scacchite (MnCl2): theory against experiment

Density: measured: 2.98 g/cm³ (given as specific gravity); 2.977 g/cm³ (scacchite, given as specific gravity); 3.04 g/cm³ (scacchite, X-ray density from cell) | calculated: r2SCAN+U+rVV10 3.05 g/cm³; r2SCAN+U 2.88 g/cm³; r2SCAN+rVV10 3.1 g/cm³; r2SCAN 2.92 g/cm³
Formation energy: measured: -478 kJ/mol, or -1.65 eV/atom (formation enthalpy) | calculated: PBE0 -1.637 eV/atom; PBEsol -1.04 eV/atom; HSEsol -1.645 eV/atom; LAK -1.777 eV/atom; PET-OMATPES (a learned potential that was trained on r2SCAN), at its own relaxed structure and not DFT's -1.661 eV/atom; revTPSS -1.138 eV/atom; r2SCAN+U+rVV10 -1.635 eV/atom; HSE06 -1.627 eV/atom; LDA -1.018 eV/atom; r2SCAN0 -1.841 eV/atom; PBE -1.115 eV/atom; r2SCAN -1.618 eV/atom; r2SCAN+U -1.638 eV/atom; SCAN -1.57 eV/atom
Lattice constant a: measured: 3.69 Å (C19); 3.709 Å (CdCl2 type, 298 K); 3.686 Å (CdCl2 type) | calculated: PBE 3.698 Å; vdW-DF2 3.783 Å; SCAN 3.674 Å; rVV10 3.685 Å; PBEsol 3.611 Å; HSE06 3.715 Å; vdW-DF-cx 3.634 Å; r2SCAN 3.686 Å; RPBE 3.776 Å; LDA 3.542 Å; PBE0 3.714 Å; LAK 3.741 Å; vdW-DF3-opt2 3.641 Å; BEEF-vdW 3.753 Å
Debye temperature: measured: 327 K (calorimetric, from heat capacity using layer-lattice formula); 324 K (calorimetric, from heat capacity using layer-lattice formula) | calculated: r2SCAN+U+rVV10 241 K